Calculated properties

Q: What does DLPNO-CCSD(T)/CBS//B3LYP-D4 plus ωB97M-V/SMD solvation give for Si-Si oxidation in the Si(OH)3-SiH3 silicon cluster model by H2O2(aq) (with 2 extra water molecules treated explicitly, 1 mol L⁻¹ etchant, oxidation via a multistep mechanism) (remark: this method missed its lab check; in ωB97M-V/SMD it lies below a neighboring minimum, so is no barrier from that side)?
A: The G_rel of the 1st TS (Si–O formation with 2-fold H transfer, 25 °C, separated reactants as reference) is 87.3 kJ mol⁻¹ and the ΔG of TS2 vs. separated reactants (H transfer, 25 °C) is 84.7 kJ mol⁻¹.

Task: estimate the PBE0-D3(BJ)/SMD//B3LYP-D4 result for the combined attack of HF(aq) and H3O⁺(aq) that cleaves the Si–N bond in silicon nitride modeled as the cluster Si(OH)3-NHSi(OH)3 (associative mechanism, 3 additional explicit waters, preformed etchant complex at 1 mol/L) (remark: this method missed its lab check; in ωB97M-V/SMD it lies below a neighboring minimum, so is no barrier from that side).
Answer: G_rel of the 1st TS (Si–F formation with 2-fold H transfer, 25 °C, separated reactants as reference) 22.9 kJ mol⁻¹